formation of adsorbed 1,5-cyclooctadiene and H* from cyclo[CH2CH2CH2CHCH2CH2CHCH]* on Rh(211), cod: 1,5-cyclooctadiene
functional: rev-vdW-DF2
r(C···H) of the scissile bond in the transition structure: 1.51 Å
ν_imag of the transition state (magnitude, slab frozen): 826 1/cm
net charge on the adsorbate at the saddle point (Bader partitioning): -0.01 e
ZPE correction to Ea,fwd: -0.08 eV

reaction Mo((CH3)3CN)2(N(CH3)2)2* → Mo((CH3)3CN)2(CH3NCH2)(N(CH3)2)* + H* on Mo(110) precovered with 4.6 H per nm², simulation cell of 1.75 nm² in the surface plane
functional: rev-vdW-DF2
r(C···H) of the scissile bond in the transition structure: 1.60 Å
ν_imag of the transition state (magnitude, slab frozen): 924 1/cm
net charge on the adsorbate at the saddle point (Bader partitioning): -1.78 e
ZPE correction to Ea,fwd: -0.16 eV

CH3N(CH2)NH2 + O → CH3N(CH)NH2 + OH reaction with all species adsorbed on Ru(0001)
functional: rev-vdW-DF2
r(C···H) of the scissile bond in the transition structure: 1.53 Å
transition-state H–O distance for the bond being formed: 1.28 Å
ν_imag of the transition state (magnitude, slab frozen): 1549 1/cm
net charge on the adsorbate at the saddle point (Bader partitioning): -0.92 e
ZPE correction to Ea,fwd: -0.18 eV

cyclo[CH(O)CHCH2CH2CHCH]* + O* → cyclo[CH(O)CHCH2CHCHCH]* + OH* on Ir(111)
functional: rev-vdW-DF2
remark: a lower path, on which other bonds change too, may exist
r(C···H) of the scissile bond in the transition structure: 1.35 Å
transition-state H–O distance for the bond being formed: 1.23 Å
ν_imag of the transition state (magnitude, slab frozen): 1179 1/cm
net charge on the adsorbate at the saddle point (Bader partitioning): -1.03 e
ZPE correction to Ea,fwd: -0.14 eV

bond scission of adsorbed CH2 that gives CH* and H* on copper (111)
functional: rev-vdW-DF2
r(C···H) of the scissile bond in the transition structure: 1.83 Å
ν_imag of the transition state (magnitude, slab frozen): 812 1/cm
net charge on the adsorbate at the saddle point (Bader partitioning): -0.61 e
ZPE correction to Ea,fwd: -0.10 eV